Crystal  Space group  Functional  Remark  Calculated absorption onset relative to the band gap [eV]  Absorption threshold for vertical transitions at α = 10 μm⁻¹ [eV]  589 nm absorption coefficient due to k-conserving transitions [per μm]  Ideal solar cell efficiency η (thickness L = 0.5 μm, direct absorption) [%]
Cs₃Na₂NpCl₉  P3̄m1, No. 164  r2SCAN+rVV10 shifted to the HSE06 gap  -  0.53  4.36  0.00  3.8
Li₂CeSe₂S  Cmmm, No. 65  r2SCAN shifted to the HSE06 gap  -  0.23  1.97  18  23.7
AgCdTeBr  R3m, No. 160  r2SCAN+rVV10 shifted to the HSE06 gap  -  0.04  3.04  3.1  26.1
Ge₃As₂Se₆  R3̄m, No. 166  r2SCAN+rVV10 shifted to the HSE06 gap  -  0.02  1.02  100  17.5
Li₃BiS₃  R3̄, No. 148  r2SCAN shifted to the HSE06 gap with spin–orbit coupling  -  0.14  2.64  0.00  13.5
KMgAs  P4/nmm, No. 129  r2SCAN+rVV10 shifted to the HSE06 gap  -  0.09  3.13  1.0  18.9
FrCu₃SeS  P3m1, No. 156  r2SCAN+rVV10 shifted to the HSE06 gap  -  0.02  2.80  0.00  9.5
PmSm₄N₅  I4, No. 79  r2SCAN shifted to the HSE06 gap  4f levels left out  0.21  0.99  24  18.2